- adsorbate-free W (110) facet, surface W atom (bonded to 10 W, and to Cl and Hf of the adsorbate; 0.1 Å above the adsorbate-free surface's top heavy atom; one of 3 alike) beside intact adsorbed HfCl4, 0.88 nm⁻² coverage: r2SCAN on r2SCAN+rVV10 geometries Q_Bader of W (ground state) 0.20 e, final-state Bader charge of W, including the core-hole charge -0.40 e, CLS_max − CLS_min for W 4f7/2 over like atoms (initial state) 0.11 eV